First-principles data

Formula, Space group, Theory, Result, measured
ilmenite-type zinc metastannate, "R-3, #148", r2SCAN+U, density 6.76 g/cm³; energy above competing phases 55 meV/atom, -
HgCd3Se4, P-43m, r2SCAN+rVV10, density 6.20 g/cm³; energy above competing phases 9 meV/atom; cohesive energy 2.53 eV/atom, -
BeGeP2, I-42d, r²SCAN, density 3.41 g/cm³; energy above competing phases -41 meV/atom; cohesive energy 3.95 eV/atom, -
trigonal Rb2Tl2V2O7, "P-3m1, #164", r2SCAN+U, density 5.40 g/cm³; energy above competing phases -28 meV/atom, -
tetragonal Mn6Ru2H, "I4/mmm, #139", r²SCAN, density 7.77 g/cm³; energy above competing phases 32 meV/atom; cohesive energy 3.91 eV/atom; states at Fermi level 0.41 per eV per atom, -
hexagonal Ta5N6, "P63/mcm, #193", r²SCAN, density 13.53 g/cm³; energy above competing phases 17 meV/atom; cohesive energy 7.50 eV/atom; states at Fermi level 0.35 per eV per atom, -
orthorhombic Sr2Ti3O8, "Cmmm, #65", r²SCAN, density 4.89 g/cm³; energy above competing phases 39 meV/atom; cohesive energy 6.49 eV/atom, -
orthorhombic BaCuScS3, "Cmcm, #63", r²SCAN, density 4.43 g/cm³; energy above competing phases -67 meV/atom; cohesive energy 5.03 eV/atom, -
Fe2O(BO3), P21/c, r2SCAN+U+rVV10, density 4.48 g/cm³; energy above competing phases 24 meV/atom, -
cubic Ni2BeSi, "Fm-3m, #225", r²SCAN, density 6.55 g/cm³; energy above competing phases -26 meV/atom; cohesive energy 4.96 eV/atom; states at Fermi level 0.39 per eV per atom, -
orthorhombic CuPtSbS3, "P212121, #19", r2SCAN+rVV10, density 6.82 g/cm³; energy above competing phases -14 meV/atom; cohesive energy 4.14 eV/atom, -
orthorhombic RbEr2Cu3S5, "Cmcm, #63", r²SCAN, density 5.78 g/cm³; energy above competing phases -5 meV/atom, -
Sc3AsSe2, P-3m1, r²SCAN, density 4.98 g/cm³; energy above competing phases 19 meV/atom; cohesive energy 5.11 eV/atom; states at Fermi level 0.51 per eV per atom, -
Y6RuO12, R-3, r²SCAN, density 5.38 g/cm³; energy above competing phases 15 meV/atom; cohesive energy 6.70 eV/atom, -
CdI2-type silicon disulfide, -, vdW-DF3-opt2, density 2.82 g/cm³; energy above competing phases 48 meV/atom, "SiS2 (orthorhombic, Ibam): density = 2.02 g/cm³"
orthorhombic yttrium cobaltite, "Pnma, #62", r2SCAN+U, density 6.35 g/cm³, -